Simulation summary

With transition-state theory on rev-vdW-DF2//r2SCAN+rVV10, we obtain for the reaction [C4H9S]* + HfCp(NMe2)3 → NMe2* + [C4H9S]Hf(C5H5)(NMe2)2 (HfCp(NMe2)3 = (cyclopentadienyl)tris(dimethylamido)hafnium) at a full inhibitor layer of butanethiol (bound by BuSH + OH* → C4H9S* + H2O; 3.3 per nm²), less one molecule per cell, on non-crystalline HfO<sub>2</sub> with 6.7 surface OH groups per square nanometer (10 Pa gas pressure, 1.19 nm² cell) (remark: not checked against measurements; from a constrained structure, not a true saddle; one patch of a glass that a learned potential made; the constraint may raise the top; the products lie above the transition state; with estimated vibrations) a log10(k/s⁻¹) from the adsorbed state at 250 °C of -2.8.
With RPBE//rev-vdW-DF2, we obtain for CoH(PF<sub>3</sub>)<sub>4</sub> adsorbed on the Si-precovered (12.8 nm⁻²), Co/Si-terminated (100) surface of CoSi (supercell area of 1.56 nm²) (remark: the same calculation in rev-vdW-DF2 missed its lab check on clean surfaces) an E<sub>ad</sub> (negative = bound) of 0.28 eV and an adsorption energy penalty vs. the clean surface (positive = weaker binding) of -0.31 eV.
Calculations on the aqueous conversion of [Fe(C2H4NO2)2(H2O)2]⁺ (octahedral, sextet, ligand bound by 2 amine N and 2 carboxyl O) to [Fe(C2H4NO2)(C2H5NO2)(OH)(H2O)2]⁺ (octahedral, sextet, ligand bound by 1 amine N and 2 carboxyl O, protonated at amine N) (balanced by liquid water; ligand, in any protonation state: glycinate) with LC-ωPBE-D3(BJ)/SMD//B3LYP-D4 with no outer waters (remark: not checked against measurements) yield a standard-state Gibbs free energy change (25 °C) of 14.4 kJ/mol.
With LAK on r2SCAN geometries, we obtain for an O atom (neighbours Ga at 1.88 Å (which has 3 O), Ga at 1.89 Å (4 O), In at 2.19 Å (5 O); 2.31 Å from the defect) at an O vacancy holding one H (charge 0; as H on metal; the missing O was bonded to 1 In and 3 Ga; nearest metals Ga at 1.9 Å, Ga at 2.1 Å, In at 2.3 Å, Ga at 2.3 Å and In at 3.5 Å) in amorphous oxide of In and Ga in the atomic ratio 1:5 (remark: a learned potential made the glass; it may ionize in a larger cell; this form is never the stable one in HSE06) a s-projected atomic spin population (PAW sphere) of 0.008 electrons and a l = 1 projected spin population in the atom's PAW augmentation sphere of 0.043 electrons.
Calculations on Mg at the (10-11)[1-210] symmetric tilt grain boundary in hcp Ru (substitutional solute on the Ru site, 2.53 atoms nm⁻²) with LAK + Landauer transport (remark: the same calculation in r2SCAN missed its lab check on pure metals' clean boundaries; may not be converged) yield an added area-specific resistance vs. the undoped boundary of 0.302 fΩ m², a RA of 0.590 fΩ m², a R̄ of 49.0 % and a specific Landauer conductance (per unit area) of 0.8302 ×10¹⁵ S/m².
Calculations on MeCpH adsorbed on hydroxylated α-Al2O3(0001), with 15.3 bridging OH per nm² (0.73 intact molecules per nm²) with r2SCAN+rVV10 yield a shortest nonbonded C···H distance between adsorbate C and surface H of 2.26 Å.
With ωB97M-V//ωB97X-D3(BJ), we obtain for the gas-phase dissociation SnClBr3⁺ → SnClBr2⁺ + Br (remark: not checked against measurements) a 0 K dissociation energy of 0.90 eV.
With transition-state theory on optB88-vdW//r2SCAN+rVV10 (no better than guessing on published processes), we obtain for the initial uptake of bis(tert-butylimido)bis(dimethylamido)molybdenum after the inhibitor bis(dimethylamino)dimethylsilane (100 Pa; a layer with a one-molecule gap in each cell wherever it stays) on uncovered Mo(110) vs. NH<sub>2</sub>/NH-terminated amorphous Si<sub>3</sub>N<sub>4</sub> (4.3 and 4.3 per nm² respectively) (partial pressure of the precursor: 10 Pa) (remark: r2SCAN+rVV10 missed its lab check on sticking probabilities; first steps on ideal surfaces, not a film's selectivity; one patch of a glass that a learned potential made; the limits are for a further step that takes 1 s or no time; the slab has a lower form; this approach missed its lab check on selectivity; uptake on Mo(110) is rough) a lower limit of log_10[R<sub>uptake</sub>(Mo(110))/R<sub>uptake</sub>(Si<sub>3</sub>N<sub>4</sub>)] at 250 °C of -0.2, a lower limit of log_10[R<sub>uptake</sub>(Mo(110))/R<sub>uptake</sub>(Si<sub>3</sub>N<sub>4</sub>)] at 350 °C of -2.4, an upper limit of the common logarithm of the uptake rate on Mo(110) divided by that on Si<sub>3</sub>N<sub>4</sub>, 250 °C of 4.0 and an upper limit of the common logarithm of the uptake rate on Mo(110) divided by that on Si<sub>3</sub>N<sub>4</sub>, 350 °C of 4.7.
Calculations on Cl-for-Se substitution in a freestanding monolayer of GaSe with HSE06 (remark: not checked against measurements) yield a defect formation energy in the neutral charge state, with chemical potentials set by Cl<sub>2</sub> gas and solid Se of 1.12 eV.
Calculations on Co<sub>Si</sub> in sinoite (Si<sub>2</sub>ON<sub>2</sub>) with DD-RSH-CAM (remark: this method missed its lab check on levels) yield a zero-phonon line energy E<sub>ZPL</sub> for capture of a hole by the defect with charge -2 of 4.46 eV, a relaxation energy for hole capture in charge state -2 of 0.92 eV, an average phonon energy ⟨ħω⟩ for hole trapping at a defect of charge -2 of 110 meV, a S (Huang–Rhys, lower bound) for h⁺ capture at q = -2 of 8.4, a classical barrier for nonradiative hole capture in charge state -2 of 3.39 eV and a vertical emission energy for radiative hole capture by the -2 state of 3.54 eV.
Calculations on the reaction Al* + pyridine(g) → Al(py)* (py = pyridine) at the added Al atom (originally bonded to 5 F) on α-AlF<sub>3</sub>(01-12) with a single AlF<sub>3</sub> ad-unit (1.92 nm² supercell) with ωB97M-V//r2SCAN+rVV10 (remark: not checked against measurements; a state may be metastable) yield a ligand-uptake reaction energy of -1.40 eV.
Calculations on the reaction Si3H8* + Br* → SiH3SiH2SiH2* + HBr* on Si-terminated NbSi2(10-12) with RPBE//rev-vdW-DF2 (remark: not checked against measurements) yield a Δ<sub>r</sub>E for separately adsorbed species of 0.71 eV.
With r2SCAN, we obtain for the Vac<sub>O</sub>–Al<sub>Si</sub> pair in α-quartz SiO<sub>2</sub> (charge -1, atom: O with 1 Si at 1.58 Å and 1 Al at 1.74 Å, 1.7 Å from the defect) a ground-state q<sub>Bader</sub>(O) of -1.61 e and an O Bader charge variation ΔQ with respect to the perfect lattice of 0.01 e.
Calculations on the SiCl<sub>2</sub>I* → SiCl<sub>2</sub>* + I* step on the Si-terminated IrSi(011) slab (axes b < a < c) with r2SCAN+rVV10//rev-vdW-DF2 (remark: not checked against measurements) yield a Δ<sub>r</sub>E for separately adsorbed species of -0.74 eV.
Calculations on TaPd2 (space group Immm) with PBEsol + Boltzmann transport (remark: the same calculation in r2SCAN missed its lab check) yield an electron-phonon resistivity at 295 K along [100] of 11.0 uOhm cm, a phonon-limited electrical resistivity along b at 295 K of 10.6 uOhm cm, an electrical resistivity due to phonon scattering at 295 K, current along c of 26.8 uOhm cm and a phonon-limited electrical resistivity at 295 K, averaged over directions of 13.5 uOhm cm.
Calculations on KZrS<sub>2</sub> (space group R-3m, rhombohedral) (at the r2SCAN equilibrium geometry) with r2SCAN + Boltzmann transport with a constant relaxation time (remark: this method missed its lab check on Hall coefficients for a constant mean free path; the lattice has imaginary phonons at 295 K in one or more functionals; so anisotropic that a polycrystal's value can lie far from the mean) yield a 295 K ordinary Hall coeff. (low field, B along a, − for electrons, + for holes) of -4.21 ×10⁻¹⁰ m³/C, a low-field ordinary R<sub>H</sub> (295 K, H ∥ c) of -2.94 ×10⁻¹⁰ m³/C and an orientation-averaged normal Hall coefficient at 295 K (low field, negative for n-type conduction) of -3.79 ×10⁻¹⁰ m³/C.
With rev-vdW-DF2//r2SCAN+rVV10, we obtain for TiCl4 adsorbed on zinc-blende ZnS(110), with one H2S for each top Zn, a third of them split into SH and H (0.82 intact molecules per nm²) (remark: not checked against measurements) an energy of adsorption, negative when adsorption is favorable of -0.54 eV.
Calculations on a Ga atom (bonded to 4 O; 3.06 Å from the defect) at interstitial H (charge -1; as H on metal; nearest metals Ga at 1.7 Å, Zn at 1.8 Å, Zn at 2.7 Å, Ga at 3.0 Å and Ga at 3.1 Å) in a-InGaZnO (In:Ga:Zn = 2:2:1) with r2SCAN (remark: not checked against measurements; a learned potential made the glass; usually not the lowest form at this charge; without the cell's charged background, about 0.2 eV higher per unit of positive charge; with the core hole its sign may differ) yield an initial-state Ga 1s binding energy relative to the average for gallium in the defect-free film of -0.46 eV and an initial-state Ga 1s core-level binding energy shift relative to the same atom in the defect-free structure of 0.04 eV.
With r2SCAN-D4/SMD//B3LYP-D4, we obtain for Ge–S bond oxidation in GeH<sub>2</sub>(OH)-SGeH<sub>3</sub> (GeS<sub>2</sub> cluster model) by aqueous H<sub>2</sub>O<sub>2</sub> (microsolvated by 3 additional H2O, c(etchant) = 1 mol/L, oxidation in multiple steps) (remark: this method missed its lab check) a G(reactant complex) − G(separated reactants) at 25 °C of 19.0 kJ/mol, a Gibbs energy of the first transition state relative to the separated reactants (S-O forms, O-O breaks and 2 H transfers, 25 °C) of 90.2 kJ/mol, a Gibbs energy of the first intermediate relative to the separated reactants (with the bond whole after the oxidant has split, 25 °C) of -85.9 kJ/mol, a ΔG(separated reactants → TS2) at 25 °C with 2 H transfers in TS2 of -93.2 kJ/mol, a Gibbs energy of the second intermediate relative to the separated reactants (with the bond whole after the oxidant has split, 25 °C) of -122.2 kJ/mol and a Gibbs energy of the third intermediate relative to the separated reactants (adduct after the oxidant has split, 25 °C) of -112.2 kJ/mol.
With ωB97M-V/SMD//B3LYP-D4, we obtain for the first transition state in the aqueous cleavage of the Si-O bond of Si(OH)3-OB(OH)3⁻ (a cluster model of borosilicate glass) by OH⁻ (3 further explicit waters, etchant at 1 mol/L, associative path; at this point: Si-O forms) (remark: continuum solvation is poor at so high a charge) a Wiberg bond index (WBI) for the Si-O bond to the departing group of 0.74, an IAO net charge q(Si) of the central atom of 1.88 e, an IAO charge on the leaving O of -0.93 e and a WBI of the forming Si–O bond of 0.24.
With r2SCAN ΔSCF on r2SCAN+rVV10 geometries, we obtain for an F atom (in FS; bonded to S) of reacted SF4 (split into FS (on Si) and 3 × F (on Si)) on adsorbate-free Si(100) with buckled Si-Si dimers in a p(2×2) arrangement (adsorbed at a surface density of 0.85 × 10¹⁴ per cm²) (remark: not checked against measurements; other products may be lower; less sure, as electrons probably drifted into a level that the hole pulls down) a chemical shift ΔE<sub>b</sub> of the F 1s photoelectron line against its mean position for the different S-bonded F atoms in SF<sub>4</sub> vapour of -3.98 eV and a final-state (screening) part of the F 1s shift (relative to F bonded to S in gaseous SF4, the mean over its unlike such atoms) of -2.83 eV.
Calculations on a free-standing (101) film of 8 cation layers cut from polar orthorhombic (Pca21) Hf0.5Zr0.5O2 (polar axis c, Hf and Zr in alternate planes, at -3% biaxial strain, bare, faces named by its polarization as cut) with r2SCAN+rVV10 (remark: not checked against measurements; the film left that phase as it relaxed, and what it became depends on the search) yield a layer-averaged cation Bader charge (cation layer 7, numbered from the positive face of the polarisation) of 2.64 e and a layer-averaged cation Bader charge (cation layer 8, numbered from the positive face of the polarisation) of 2.59 e.
With PBE0-D3(BJ)/SMD//B3LYP-D4 with no outer waters, we obtain for the aqueous equilibrium [Cu(C3H2O4)(H2O)2]⁻ + C3H2O4²⁻ ⇌ [Cu(C3H2O4)2(H2O)]³⁻ + H2O (ligand, in any protonation state: malonate) (remark: the same calculation in ωB97M-V/SMD missed its lab check; the method's mean absolute error on like measurements is 8.8 log units) a decadic logarithm of the complexation constant at 25 °C of 3.9.
With r2SCAN+rVV10//rev-vdW-DF2, we obtain for the formation of Hacac* and Ir(acac)* from Ir(acac)2* and H* on Ir(211) (Hacac: acetylacetone (enol), acac: acetylacetonate) (remark: this method puts whole depositions too far uphill) a Δ<sub>r</sub>E for separately adsorbed species of 0.22 eV.